Computed values

formula & system & method & remark & C_Q(¹¹⁵In) [MHz] \\
\hline
InGaZnO$_4$ (amorphous, low density, 5.53 g/cm³) & In atom (bonded to 6 O; 3.59 Å from the defect) at an O vacancy holding one H (charge +1; as H on metal; the missing O was bonded to 2 In and 1 Zn; nearest metals In at 2.1 Å, In at 2.1 Å, Zn at 2.7 Å, Zn at 3.6 Å and Zn at 3.6 Å) & LAK on r2SCAN geometries & such values missed their lab check, which had only other elements; a learned potential made the glass & -159 \\